Computed values

With transition-state theory on r²SCAN+rVV10, we obtain for the reaction GeH2* → GeH* + H* (decomposition of an adsorbed fragment; the group's H moves to a surface Ge atom that is bonded to its site) bridging neighbouring atoms of two dimers in one row (Ge and Ge) on otherwise clean Si(001)-2×1, with its top layer of Ge (2.36 nm² cell) (remark: this method missed its lab check on barriers; a lower path may exist; the reference surface relaxed to a lower form) a log10 of the rate constant of crossing the barrier in s⁻¹ (400 °C) of 6.0, a log10 of the rate constant of crossing the barrier in s⁻¹ (600 °C) of 7.7, a log10 of the rate constant of crossing the barrier in s⁻¹ (800 °C) of 8.7 and a log10 of the rate constant of crossing the barrier in s⁻¹ (1000 °C) of 9.4. With transition-state theory on rev-vdW-DF2//r²SCAN+rVV10, we obtain for the etch step (*O)2SiF2 + HF(g) + H2O(g) → (*O)SiF3 + *OH + H2O(g) (HF breaking the Si-O back bond, with H2O as the proton's relay) on amorphous SiO2 with 4.1 F per nm² (at the Si that starts bonded to F at 1.56, F at 1.58, O at 1.60 and O at 1.61 Å, whose 1.61 Å bond breaks, 1.45 nm² cell) (remark: r2SCAN+rVV10 missed its lab check on barriers; one patch of a glass that a learned potential made; one site of one small amorphous model; the products lie above the transition state; the surface is metastable, as it has a lower form) a log10 of the rate constant of crossing the barrier in s⁻¹ (from the adsorbed state, 25 °C) of 4.7, a log10 of the rate constant of crossing the barrier in s⁻¹ (from the adsorbed state, 250 °C) of 7.2 and a log10 of the rate constant of crossing the barrier in s⁻¹ (from the adsorbed state, 600 °C) of 8.5. With transition-state theory on rev-vdW-DF2//r²SCAN+rVV10, we obtain for the reaction SiCl4(g) + H* → SiCl3* + HCl(g) (exchange with a surface group; the two bonds swap partners) at a surface Si atom that is rebonded to a step on H-terminated Si(001)-(2×1) with rebonded SB steps (lateral cell area of 4.73 nm²) (remark: not checked against measurements; a lower path may exist) a log10 of the rate constant of crossing the barrier in s⁻¹ (from the adsorbed state, 800 °C) of 5.1 and a log10 of the rate constant of crossing the barrier in s⁻¹ (from the adsorbed state, 1000 °C) of 6.4.